Computed values

Within r2SCAN+rVV10, atomic nitrogen on fluorine-terminated silicon (111) with one fluorine per top-layer silicon atom (surface coverage 0.87 /nm²) (remark: an idealized termination) is found to have an E_vac(after adsorption) − E_vac(before adsorption) of -0.14 eV and an adsorbate magnetic moment, Hirshfeld spin analysis, magnitude of 0.04 μ_B.
Within r2SCAN+rVV10, Si2H6/monolayer WS2, freestanding (molecular adsorption, coverage 0.72 nm⁻²) is found to have an E_vac(after adsorption) − E_vac(before adsorption) of -0.01 eV.